| compound | system | functional | remark | standard reduction potential vs. SHE [V] |
|---|---|---|---|---|
| the aqueous half-reaction [Mn(NH3)4(H2O)2]³⁺ + e⁻ ⇌ [Mn(NH3)4(H2O)2]²⁺ | - | PBE0-D3(BJ)/SMD//B3LYP-D4 with no outer waters and a literature proton hydration energy | the same calculation in ωB97M-V/SMD missed its lab check; the method's mean absolute error on like measurements is 0.38 V | 1.02 |
| aqueous half-reaction [Ce(HO2)3(H2O)4]⁺ + e⁻ ⇌ [Ce(HO2)3(H2O)3] + H2O | ligand, in any protonation state: peroxide | PBE0-D3(BJ)/SMD//B3LYP-D4 with 12 explicit outer waters | the method's mean absolute error on like measurements is 0.19 V | 0.97 |
| aqueous half-reaction [Ru(NH3)2(H2O)4]³⁺ + e⁻ ⇌ [Ru(NH3)2(H2O)4]²⁺ | - | LC-ωPBE-D3(BJ)/SMD//B3LYP-D4 with no outer waters and a literature proton hydration energy | the same calculation in ωB97M-V/SMD missed its lab check; the method's mean absolute error on like measurements is 0.44 V | 0.50 |
| aqueous half-reaction [TiCl(H2O)5]³⁺ + e⁻ ⇌ [TiCl(H2O)5]²⁺ | - | ωB97M-V/C-PCM//B3LYP-D4 with no outer waters and a literature proton hydration energy | the same calculation in ωB97M-V/SMD missed its lab check | 2.69 |
| aqueous half-reaction [Fe(CN)(H2O)5]²⁺ + e⁻ ⇌ [Fe(CN)(H2O)5]⁺ | ligand, in any protonation state: cyanide | LC-ωPBE-D3(BJ)/SMD//B3LYP-D4 with no outer waters and a literature proton hydration energy | the same calculation in ωB97M-V/SMD missed its lab check; the method's mean absolute error on like measurements is 0.44 V | 1.75 |
| aqueous half-reaction [Co(C2H3N3)(H2O)5]³⁺ + e⁻ ⇌ [Co(C2H3N3)(H2O)5]²⁺ | ligand, in any protonation state: 1,2,4-triazole | r²SCAN-D4/SMD//B3LYP-D4 with no outer waters and a literature proton hydration energy | the same calculation in ωB97M-V/SMD missed its lab check; the method's mean absolute error on like measurements is 0.26 V | 1.72 |
| aqueous half-reaction [MnCl4(H2O)2]⁻ + e⁻ ⇌ [MnCl4]²⁻ + 2 H2O | - | PBE0-D3(BJ)/SMD//B3LYP-D4 with no outer waters and a literature proton hydration energy | the same calculation in ωB97M-V/SMD missed its lab check; the method's mean absolute error on like measurements is 0.38 V | 1.30 |
| the aqueous half-reaction [WO(OH)2(H2O)3]²⁺ + H⁺ + e⁻ ⇌ [WO(OH)(H2O)4]²⁺ | - | PBE0-D3(BJ)/SMD//B3LYP-D4 with 12 explicit outer waters | the method's mean absolute error on like measurements is 0.19 V | -0.07 |
| aqueous half-reaction [VOCl(OH)(H2O)3]⁺ + e⁻ ⇌ [VOCl(OH)(H2O)2] + H2O | - | r²SCAN-D4/SMD//B3LYP-D4 with no outer waters and a literature proton hydration energy | the same calculation in ωB97M-V/SMD missed its lab check; the method's mean absolute error on like measurements is 0.26 V | 0.83 |
| aqueous half-reaction [RuO3(OH)(H2O)] + H⁺ + e⁻ ⇌ [RuO(OH)4] | - | r²SCAN-D4/SMD//B3LYP-D4 with 12 explicit outer waters | the method's mean absolute error on like measurements is 0.30 V; spin-contaminated; a structure keeps a stray imaginary mode | 1.23 |
| aqueous half-reaction [SnCl2(OH)4]²⁻ + 2 H⁺ + 2 e⁻ ⇌ [SnCl2(OH)2]²⁻ + 2 H2O | - | LC-ωPBE-D3(BJ)/SMD//B3LYP-D4 with no outer waters | the same calculation in ωB97M-V/SMD missed its lab check; the method's mean absolute error on like measurements is 0.44 V | 0.06 |
| aqueous half-reaction [Au(C2O4)(H2O)2]⁺ + 2 e⁻ ⇌ [Au(C2O4)(H2O)]⁻ + H2O | ligand, in any protonation state: oxalate | DLPNO-CCSD(T)/CBS//B3LYP-D4 plus ωB97M-V/SMD solvation with no outer waters and a literature proton hydration energy | the same calculation in ωB97M-V/SMD missed its lab check; the method's mean absolute error on like measurements is 0.29 V | 1.34 |
| aqueous half-reaction [VO(OH)(H2O)4]²⁺ + e⁻ ⇌ [VO(OH)(H2O)4]⁺ | - | r²SCAN-D4/SMD//B3LYP-D4 with no outer waters and a literature proton hydration energy | the same calculation in ωB97M-V/SMD missed its lab check; the method's mean absolute error on like measurements is 0.26 V | 1.12 |
| half-reaction [Sb(OH)6]⁻(aq) + 2 H⁺(aq) + 2 e⁻ → [Sb(OH)4]⁻(aq) + 2 H2O | - | ωB97M-V/SMD//B3LYP-D4 with 12 explicit outer waters plus a DLPNO-CCSD(T) correction found without them | the method's mean absolute error on like measurements is 0.09 V | 0.25 |
| the aqueous half-reaction [Ir(NH3)(H2O)5]⁴⁺ + e⁻ ⇌ [Ir(NH3)(H2O)5]³⁺ | - | PBE0-D3(BJ)/SMD//B3LYP-D4 with no outer waters and a literature proton hydration energy | the same calculation in ωB97M-V/SMD missed its lab check; the method's mean absolute error on like measurements is 0.38 V | 2.94 |
| aqueous half-reaction [CrO2Cl2(H2O)2] + 3 H⁺ + 3 e⁻ ⇌ [CrCl2(OH)(H2O)3] | - | r²SCAN-D4/SMD//B3LYP-D4 with 12 explicit outer waters | the method's mean absolute error on like measurements is 0.30 V | 1.26 |